hydroxylated monoclinic HfO₂(1̄11) surface (2.3 terminal OH/nm², 2.3 bridging OH/nm²), surface Hf atom (bonded to 6 O, and to N of the adsorbate; 1.8 Å below the adsorbate-free surface's top heavy atom) beside the adsorbed product of the step O-Zr(C5H5)(NMe2)2* + H2O → O-Zr(C5H5)(NMe2)(OH)* + HNMe2 (earlier: ZrCp(NMe2)3 binds at O-H and loses NMe2 as HNMe2), adsorbed at a surface density of 0.76 × 10¹⁴ per cm²
functional: PBEsol ΔSCF on r²SCAN+rVV10 geometries
remark: its lab check passed, but had no case like this; the product may have lower forms; less sure for a transition metal in a compound
core-level Hf 4f7/2 binding-energy shift (relative to the substrate's own line): 0.01 eV